{"formula": "clean Ge(001)-2x1", "case": "reaction H2O(g) → OH* + H* (dissociative adsorption) at the two atoms of one dimer (bare Ge and bare Ge), slab model with a 2.56 nm² lateral cell", "xc": "RPBE//r2SCAN+rVV10", "remark": "r2SCAN+rVV10 missed its lab check on barriers", "barrier height referenced to the adsorbed state [eV]": 0.91, "apparent barrier referenced to separated reactants [eV]": 0.72, "activation energy of the reverse reaction [eV]": 1.33}
{"formula": "amorphous SiO2 surface with 4.1 OH groups per nm² after Ru(tmm)(CO)3 reacts with O-H* to form O-Ru(CO)3(tmm·H)*", "case": "reaction Ru(CO)3(tmm·H)* + H2 → RuH(CO)3(tmm·H)* + H* (with that H on an atom that held the fragment), 1.45 nm² of surface per supercell", "xc": "rev-vdW-DF2//r2SCAN+rVV10", "remark": "not checked against measurements; one patch of a glass that a learned potential made; the slab has a lower form", "surface reaction barrier starting from the adsorbed state [eV]": 1.28, "transition-state energy referenced to the reactants at infinite separation [eV]": 1.19}
{"formula": "vicinal 4H-SiC(0001) surface with bilayer steps and H termination", "case": "reaction NH2(g) + H* → NH3(g) (abstraction by a radical) at a surface C atom at a step's edge, slab model with a 2.62 nm² lateral cell", "xc": "ωB97M-V//r2SCAN+rVV10", "remark": "r2SCAN+rVV10 missed its lab check on barriers", "barrier height referenced to the adsorbed state [eV]": 0.51, "apparent barrier referenced to separated reactants [eV]": 0.27, "reverse reaction barrier relative to the adsorbed product state [eV]": 0.85, "effective energy barrier including the desorption step (largest climb from any state to any later state) [eV]": 0.51}
{"formula": "hydroxyl-terminated α-Al2O3(0001), 15.3 bridging OH per nm²", "case": "reaction (O)2Al(OiPr)* + H2O → (O)2Al(OH)* + iPrOH (co-reactant's ligand exchange; following O-H* + AlMe2(OiPr) → O-AlMe(OiPr)* + CH4 and then O-H* + O-AlMe(OiPr)* → (O)2Al(OiPr)* + CH4; the grafted Al is bonded to one Al, two O and one OH of the surface), slab model with a 1.37 nm² lateral cell", "xc": "RPBE//r2SCAN+rVV10", "remark": "r2SCAN+rVV10 missed its lab check on barriers", "barrier height referenced to the adsorbed state [eV]": 0.53, "apparent barrier referenced to separated reactants [eV]": 0.30, "reverse reaction barrier relative to the adsorbed product state [eV]": 0.29, "effective energy barrier including the desorption step (largest climb from any state to any later state) [eV]": 0.53}
{"formula": "chlorine-passivated silicon (001) 2×1 surface at +1.5% strain parallel to the surface", "case": "reaction Ge (second layer) + Si (top layer) → Ge (top layer) + Si (second layer) (direct exchange between the top two layers; the two bonded atoms swap places directly, with no adatom or vacancy to help), slab model with a 2.44 nm² lateral cell", "xc": "r2SCAN+rVV10", "remark": "not checked against measurements", "forward reaction barrier, Ea,fwd [eV]": 3.52, "activation energy of the reverse reaction [eV]": 3.17}
{"formula": "Si(111) with every top Si atom bearing a single F", "case": "etch step (*Si)SiF3 + F(g) → *Si• + SiF4(g) (F• breaking the last Si-Si back bond; once the site has reacted with 2 F2), periodic surface cell, 1.15 nm² in area", "xc": "r2SCAN+rVV10", "remark": "this method missed its lab check on barriers; an adsorbed atom starts beneath the surface; no saddle was found; semilocal DFT tends to lower or remove radicals' barriers", "ETS − EIS [eV]": 0.00}
{"formula": "β-Si3N4 (0001) surface with NH2 and NH densities of 6.0 and 6.0 nm⁻², respectively", "case": "reaction N-H* + Ti(NMe2)4 → N-Ti(NMe2)3* + HNMe2 (first ligand exchange), slab model with a 1.50 nm² lateral cell", "xc": "HSE06-D3(BJ)//r2SCAN+rVV10", "remark": "r2SCAN+rVV10 missed its lab check on barriers", "barrier height referenced to the adsorbed state [eV]": 1.24, "apparent barrier referenced to separated reactants [eV]": 0.36, "reverse reaction barrier relative to the adsorbed product state [eV]": 0.46}
{"formula": "Mo(110) at a terrace loading of 5.4 Cl/nm²", "case": "etch step *MoOCl + *Cl → MoOCl2(g) (the Mo is an adatom, and takes Cl from the terrace), periodic surface cell, 1.12 nm² in area", "xc": "RPBE//r2SCAN+rVV10", "remark": "not checked against measurements", "ΔE‡ [eV]": 0.11, "activation energy of the reverse reaction, measured from the adsorbed products [eV]": 0.14}
{"formula": "hydroxylated monoclinic HfO2(001), with 7.6 bridging OH per nm²", "case": "etch step HBr(g) → Br (on 1 Hf) + H (on 1 O) (HBr splitting its H-Br bond, starting over Hf and O), 1.06 nm² cell", "xc": "r2SCAN+rVV10", "remark": "not checked against measurements; no saddle was found", "ETS − EIS [eV]": 0.00}
{"formula": "pristine (100) surface of TiN", "case": "reaction C4H9S* → C4H8 + SH* at a full inhibitor layer of butanethiol (bound by BuSH → C4H9S* + ½ H2; 5.6 per nm²), 1.78 nm² of surface per supercell", "xc": "r2SCAN+rVV10", "remark": "this method missed its lab check on layers' densities and losses", "activation energy (E_act) [eV]": 2.72, "maximum barrier from a local minimum on the reaction path [eV]": 2.79, "reaction energy ΔE, products in the adsorbed state [eV]": 0.76, "energy of reaction to the separated products [eV]": 1.16, "desorption energy E_des of the gas-phase product [eV]": 0.41}
{"formula": "bare TiC(100)", "case": "reaction HfCl4 → HfCl3* + Cl*, 1.21 nm² cell", "xc": "RPBE//r2SCAN+rVV10", "remark": "r2SCAN+rVV10 missed its lab check on barriers", "surface reaction barrier starting from the adsorbed state [eV]": 1.40, "transition-state energy referenced to the reactants at infinite separation [eV]": 0.64}
{"formula": "clean (111) surface of copper", "case": "reaction SiMe(NMe2)3 → C7H20N3Si* + H* (by C-H scission; SiMe(NMe2)3 = tris(dimethylamino)(methyl)silane), 0.88 nm² of surface per supercell", "xc": "rev-vdW-DF2//r2SCAN+rVV10", "remark": "r2SCAN+rVV10 missed its lab check on barriers", "surface reaction barrier starting from the adsorbed state [eV]": 0.74, "transition-state energy referenced to the reactants at infinite separation [eV]": 0.14}
{"formula": "hydroxylated monoclinic ZrO2(-111) with 4.5 bridging OH nm⁻²", "case": "reaction Ru(dmbd)(CO)3 → Ru(dmbd)(CO)2* + CO (Ru(dmbd)(CO)3 = tricarbonyl(2,3-dimethylbutadiene)ruthenium), 1.33 nm² of surface per supercell", "xc": "optB88-vdW//r2SCAN+rVV10", "remark": "r2SCAN+rVV10 missed its lab check on barriers", "surface reaction barrier starting from the adsorbed state [eV]": 1.37, "transition-state energy referenced to the reactants at infinite separation [eV]": 0.38}
{"formula": "a-TiO2 (4.1 OH/nm²)", "case": "reaction O-H* + HfI4 → O-HfI3* + HI, 1.46 nm² of surface per supercell", "xc": "optB88-vdW//r2SCAN+rVV10", "remark": "r2SCAN+rVV10 missed its lab check on barriers; one patch of a glass that a learned potential made", "surface reaction barrier starting from the adsorbed state [eV]": 0.54, "transition-state energy referenced to the reactants at infinite separation [eV]": -1.56}
{"formula": "OH-covered Cu2O(100) (5.6 bridging OH per nm²), a model for native Cu oxide", "case": "reaction EtOH → OEt* + H* (by O-H scission; EtOH = ethanol), 1.43 nm² of surface per supercell", "xc": "optB88-vdW//r2SCAN+rVV10", "remark": "r2SCAN+rVV10 missed its lab check on barriers", "surface reaction barrier starting from the adsorbed state [eV]": 0.69, "transition-state energy referenced to the reactants at infinite separation [eV]": -0.07}
{"formula": "clean (0001) surface of ruthenium", "case": "reaction toluidine → C7H8N* + H* (by N-H scission; toluidine = p-toluidine), 1.01 nm² of surface per supercell", "xc": "rev-vdW-DF2//r2SCAN+rVV10", "remark": "r2SCAN+rVV10 missed its lab check on barriers", "surface reaction barrier starting from the adsorbed state [eV]": 0.92, "transition-state energy referenced to the reactants at infinite separation [eV]": -2.22}
{"formula": "a-SiCN:H with 39 at.% H (modeled as Si36N22C28H54)", "case": "reaction Si-N + H2S → Si-SH + H-N of one molecule with one Si-N bond, local environment of one typical 1.81 Å bond: 1 H, 1 N and 2 C around the attacked Si, 3 Si around the departing N, with angles of 109° and 123° to the bond at the latter", "xc": "r2SCAN+rVV10", "remark": "barely checked against measurements; the glass is a bond-switching model; probably about 0.2 eV too low, to judge by coupled cluster on molecules", "reaction barrier measured from the molecule's most stable state beside the bond [eV]": 1.15}